LDA run on YSc2InN4(100) slab (space group I-4m2), 6.9 Å thick layer (remark: doubtful: it includes the strain energy of another functional's geometry) finished: surface energy = 1.31 J/m²